| Crystal | Symmetry | System | Method | Remark | Result |
|---|---|---|---|---|---|
| NH₂/NH-terminated β-Si₃N₄(0001) with 6.0 NH₂ nm⁻² and 6.0 NH nm⁻² | - | N atom (in C4H14N3Ti; bonded to 2 H and Ti; donating an H bond to N) of the adsorbed product of the step N-Ti(NMe2)3* + NH3 → N-Ti(NH2)(NMe2)2* + HNMe2 (earlier: Ti(NMe2)4 binds at N-H and loses NMe2 as HNMe2), 0.67 nm⁻² coverage | HSE06 ΔSCF on r²SCAN+rVV10 geometries | not checked against measurements; the product may have lower forms | N 1s CLS relative to N coordinated to 3 H in an isolated NH₃ molecule -3.87 eV |
| formation of [Al(NO₂)(H₂O)₅]²⁺ from [Al(H₂O)₆]³⁺ and NO₂⁻ in aqueous solution with release of H₂O | - | ligand, in any protonation state: nitrite | PBE0-D3(BJ)/SMD//B3LYP-D4 with 12 explicit outer waters | the same calculation in ωB97M-V/SMD missed its lab check; the method's mean absolute error on like measurements is 2.2 log units | decadic logarithm of the complexation constant at 25 °C 2.1 |
| the gas-phase dissociation Zn(CH2Ph)Cl → ZnCl + CH2Ph | - | - | ωB97M-V//ωB97X-D3(BJ) | not checked against measurements | bond cleavage energy at 0 K 2.64 eV |
| clean (0001) surface of ruthenium | - | reaction MoO2Br2 → MoO2Br* + Br*, lateral cell area: 1.01 nm² | optB88-vdW//r²SCAN+rVV10 | not checked against measurements | energy change of reaction from isolated reactants to adsorbed products -3.67 eV |
| a-InGaZnO₄ (cooling rate 3 K/ps) | - | O atom (bonded to 2 In, 1 Ga and 1 Zn; 3.46 Å from the defect) at an O vacancy (charge 0; the missing O was bonded to 1 Ga and 3 Zn; nearest metals Ga at 1.6 Å, Zn at 1.8 Å, Zn at 1.8 Å, Zn at 3.1 Å and Ga at 3.4 Å) | LAK on r²SCAN geometries | such values missed their lab check; a learned potential made the glass | ¹⁷O QCC (C_Q) -1.94 MHz |
| oxidative-addition intermediate for RhCl(CO)(g) + Si₂H₆(g) → Rh(SiH₃)₂Cl(CO)(g) | - | 2S + 1 = 3, old and new bonds coexisting | r²SCAN-D4//ωB97X-D3(BJ) | not checked against measurements | 298 K enthalpy referenced to the isolated reactants -103.6 kJ mol⁻¹ |
| Si | - | substitutional Ga adjacent to substitutional Ga, charge -1, spin 1/2, about D3d symmetry, nucleus: Si with 4 Si at 2.36 Å, 4.39 Å from the atom with the most spin, mean of 6 alike | HSE06 | - | ∫(ρ↑ − ρ↓) dV over the atom's Voronoi cell -0.001 electrons |
| amorphous SiO₂ with one OH group per six Si atoms (Si₃₆O₇₅H₆ model) | - | reaction Si-OH + HF → Si-F + H2O of one molecule with one Si-OH bond, one 1.6 Å bond screened for low product energy, nearest neighbours 4 O for the attacked Si and 1 H plus 1 Si for the leaving O, whose bond angle is 118° | PBE0-D3(BJ) on r²SCAN+rVV10 geometries | the same calculation in r2SCAN+rVV10 missed its lab check on reaction energies; the glass is a bond-switching model | ΔE_rxn (vs. free molecule + empty glass, by-product removed to the gas phase, negative = favourable) -0.33 eV |
| gas-phase dissociative electron attachment e⁻ + TeMe(vinyl) → Te(vinyl) + CH3⁻ | - | - | CCSD(T)//ωB97X-D3(BJ) | not checked against measurements | thermodynamic energy threshold E_thr at 0 K 2.16 eV |
| adsorbed In cluster of size n = 5 on Mo(110) | - | energetically preferred 3D or upright adsorption geometry | r²SCAN+rVV10 | - | shortest intracluster In–In distance 2.89 Å; shortest distance to a surface Mo atom 2.68 Å; Bader charge transfer from the cluster to the support (positive when the cluster loses electrons) -0.08 e; net spin magnetisation of the cluster by Hirshfeld partitioning 0.0 μB; metal–support adhesion energy of the whole cluster, with the free cluster held in its adsorbed shape (positive if bound) 10.09 eV |
| A15 Ta₃Sb | - | r2SCAN-relaxed structure | r²SCAN + SOC | - | Sharvin conductance per unit area through the (001) plane 0.148 ×10¹⁵ S/m²; Sharvin conductance per unit area through the (110) plane 0.152 ×10¹⁵ S/m²; Sharvin conductance per unit area through the (111) plane 0.161 ×10¹⁵ S/m² |
| the 180° domain wall on (010) in polar orthorhombic (Pca21) HfO2 | - | with the tetragonal pattern kept and the polar layers in register, at +2% biaxial strain across the polar axis | HSE06 on r²SCAN+rVV10 geometries | not checked against measurements | EDW 191.9 mJ/m²; wall-migration barrier for the entire wall advancing one step, each O staying in its own cation tetrahedron 160.6 mJ/m² |
| clean (110) surface of tungsten | - | H2O adsorbed on a full inhibitor layer of ethanol (bound by EtOH → C2H5O* + ½ H2; 6.7 per nm²), lateral cell area: 1.48 nm² | rev-vdW-DF2//r²SCAN+rVV10 | r2SCAN+rVV10 missed its lab check on layers' densities and losses; includes a rearrangement of the surface | energy change on adsorption of the intact molecule (negative if bound) -0.35 eV |
| a-InGaZnO (In:Ga:Zn = 2:1:1) | - | Zn atom (neighbours O at 1.95, 1.99 and 2.07 Å; H at 1.61 Å; nearest metal Zn at 2.79 Å; 1.61 Å from the defect) at interstitial H (charge -1; as H on metal; nearest metals Zn at 1.6 Å, In at 2.1 Å, Ga at 2.7 Å, Zn at 2.8 Å and In at 3.2 Å) | HSE06 ΔSCF on r²SCAN geometries | not checked against measurements; a learned potential made the glass; usually not the lowest form at this charge; without the cell's charged background, about 0.2 eV higher per unit of positive charge | Zn 2p core-level binding energy shift relative to the Zn average in the defect-free film -0.07 eV |
| gaseous PbOF | - | name: fluorooxolead | ωB97M-V without VV10//ωB97X-D3(BJ) | not checked against measurements | isotropic static electronic polarizability 6.30 Å³ |
| BN | F-43m | interstitial Si, neutral | HSE06 | from a small supercell, whose images affect the defect strongly | dNN(Si–B) 1.94 Å; k_stretch(Si–B) for the nearest B 12.1 eV/Å² |